At the HSE06@PBE level, Mg$_{2}$Cd$_{2}$P$_{2}$BrCl in C2 shows a computed minimum direct energy gap of 2.700 eV.
According to GGA-PBEsol, Sr$_{2}$HfFeO$_{6}$ in P4/mmm has a mean atomic volume of 12.2 Å³ per atom.
According to PET-OMat-S (machine-learned potential), NaZn2Al2 in I4/mmm has a ΔE$_{f}$ of 0.06 eV/atom.
At the GGA-PBE level, Cd$_{2}$HgSe$_{3}$ in P3m1 (remark: doubtful: it includes the strain energy of another functional's geometry) shows a ΔE$_{f}$ of -0.46 eV/atom.
At the PET-OMat-S (machine-learned potential) level, HfZrN in Pm (+0.75% isotropic strain within the (001) plane) shows a strain energy per atom of 1.622 meV atom⁻¹ and an average in-plane stress (σ$_{xx}$ + σ$_{yy}$)/2 (tensile > 0) of 2.193 GPa.
According to PBE0@PBE, monoclinic InGaAl2Sb4 in Pm, no. 6 (uniaxial strain ∥ [001]: -1.5%, transverse dimensions constant) has a computed minimum direct energy gap of 1.422 eV.
At the PET-OMat-S (machine-learned potential) level, Li$_{3}$Zn$_{2}$SbO$_{6}$ in C2/m shows a mean atomic volume of 10.0 Å³ per atom.
According to GGA-PBE, Ge9Si in R3m has an a-axis length of 4.049 Å, a lattice constant c of 49.53 Å, a density of 4.830 g/cm^3, a mean distance to the closest neighbouring atom of 2.469 Å, a shortest Ge–neighbor distance in the first coordination shell of 2.426 Å and a longest Ge–X distance (X = first-shell neighbor) of 2.497 Å.